Simulation summary

| compound | space group | system | theory | remark | ΔE_f [eV] |
|---|---|---|---|---|---|
| FePtCu | #44 | neutral point defect Fe_Cu, 27-atom supercell, referenced to the pure elements | r2SCAN+rVV10 | doubtful: it includes the strain energy of another functional's geometry | 0.2 |
| Au5Ag4In3 | #8 | neutral point defect Au_Ag (next to 3 Ag, 6 Au and 3 In), 36-atom supercell, referenced to the pure elements | BLYP | doubtful: it includes the strain energy of another functional's geometry | 0.0 |
| Mg4Zn4S5Se3 | #156 | neutral point defect V_Zn (site 1 of 4), 48-atom supercell, referenced to the pure elements | MACE-MPA-0+D3(BJ) (machine-learned potential) | - | 4.0 |
| HfTa2TiO8 | #8 | neutral point defect V_O (site 7 of 8), 36-atom supercell, referenced to the pure elements | r2SCAN | - | 6.3 |
| Hg4ZnSe2Te3 | #44 | neutral point defect V_Te (site 1 of 3), 30-atom supercell, referenced to the pure elements | r2SCAN | doubtful: it includes the strain energy of another functional's geometry | 1.7 |
| WPd12In3 | #123 | neutral point defect In_Pd (site 1 of 5), 32-atom supercell, referenced to the pure elements | PBEsol | - | 1.0 |
| SnGe5 | #4 | neutral point defect H_i, 24-atom supercell, Sn-rich conditions | LDA | doubtful: it includes the strain energy of another functional's geometry | 0.4 |
| Sr3Ag8In3 | #12 | neutral point defect V_In (next to 4 Ag and 4 In), 28-atom supercell, referenced to the pure elements | r2SCAN | - | 1.0 |